Crystal	Symmetry	Method	Result
Al$_7$Ir$_4$La$_3$	C2/m, monoclinic	DFT-r2SCAN	average Bader volume of La 20.4 Å3; average Bader volume of Ir 33.9 Å3; average Bader volume of Al 10.3 Å3
Pt$_5$Ni$_5$Fe$_2$	C2/m, monoclinic	DFT-r2SCAN	average Bader volume of Fe 9.8 Å3; average Bader volume of Ni 10.5 Å3; average Bader volume of Pt 16.8 Å3
Ir$_2$Sr$_3$As$_4$	C2/m, monoclinic	DFT-r2SCAN	average Bader volume of Sr 19.1 Å3; average Bader volume of Ir 23.2 Å3; average Bader volume of As 27.5 Å3
BaTiO3	P-3m1	DFT-r2SCAN	average Bader volume of Ba 21.4 Å3; average Bader volume of Ti 6.9 Å3; average Bader volume of O 12.8 Å3
Zr2AgGa2	P4/mbm	DFT-r2SCAN	average Bader volume of Zr 16.2 Å3; average Bader volume of Ag 22.4 Å3; average Bader volume of Ga 19.2 Å3
Cu$_2$Ni$_2$Sr$_3$P$_4$	P-3m1, trigonal	DFT-r2SCAN	average Bader volume of Sr 18.1 Å3; average Bader volume of Ni 14.3 Å3; average Bader volume of Cu 16.3 Å3; average Bader volume of P 23.9 Å3
FeMn$_2$F$_6$	P4$_2$/mnm, tetragonal	r²SCAN+U	average Bader volume of Mn 10.1 Å3; average Bader volume of Fe 9.9 Å3; average Bader volume of F 14.3 Å3
CoY$_3$	Pnma, orthorhombic	DFT-r2SCAN	average Bader volume of Y 23.6 Å3; average Bader volume of Co 34.8 Å3
As$_8$Te$_9$	R-3m, rhombohedral	r²SCAN+rVV10	average Bader volume of As 21.4 Å3; average Bader volume of Te 32.4 Å3
Co2NiGe	I4/mmm	DFT-r2SCAN	average Bader volume of Co 10.6 Å3; average Bader volume of Ni 11.0 Å3; average Bader volume of Ge 13.2 Å3
Ga$_2$InZn$_2$	P4/mbm, tetragonal	DFT-r2SCAN	average Bader volume of Zn 16.1 Å3; average Bader volume of In 22.7 Å3; average Bader volume of Ga 18.6 Å3
Ag5AsO6	C2/m	DFT-r2SCAN	average Bader volume of Ag 16.4 Å3; average Bader volume of As 6.1 Å3; average Bader volume of O 10.7 Å3
La6Si2Bi	Immm	DFT-r2SCAN	average Bader volume of La 29.9 Å3; average Bader volume of Si 28.8 Å3; average Bader volume of Bi 45.4 Å3
Cu4Zn3Ga2	R-3m	DFT-r2SCAN	average Bader volume of Cu 13.1 Å3; average Bader volume of Zn 12.7 Å3; average Bader volume of Ga 16.1 Å3
K$_3$Li$_2$Ba$_3$Al$_4$O$_{20}$B$_6$F	P-62c, hexagonal	DFT-r2SCAN	average Bader volume of K 20.8 Å3; average Bader volume of Li 2.9 Å3; average Bader volume of Ba 24.7 Å3; average Bader volume of Al 3.5 Å3; average Bader volume of B 1.7 Å3; average Bader volume of O 18.0 Å3
PaBiTe$_4$	P2/m, monoclinic	r²SCAN+rVV10	average Bader volume of Bi 26.5 Å3; average Bader volume of Pa 22.3 Å3; average Bader volume of Te 44.2 Å3